PBEsol run on BeK4P2 (R-3m, rhombohedral), Ge(P) center, site fraction 1/14 finished: computed largest energy gap near the Fermi level = 0.675 eV, computed ε(lowest unoccupied) − ε(highest occupied) = 0.000 eV
DD-r2SCANH run on stibnite Sb2S3 finished: computed largest energy gap near the Fermi level = 1.864 eV, computed ε(lowest unoccupied) − ε(highest occupied) = 1.864 eV [expt.: band gap 1.78 eV (direct)]
HSE06 run on SnCs2Sb2 (C2/c, monoclinic) finished: computed largest energy gap near the Fermi level = 1.260 eV, computed ε(lowest unoccupied) − ε(highest occupied) = 1.260 eV
LC-ωPBE run on SrB2PtO6 (R-3, rhombohedral), In(B) center, site fraction 1/8 finished: computed largest energy gap near the Fermi level = 9.466 eV, computed ε(lowest unoccupied) − ε(highest occupied) = 9.466 eV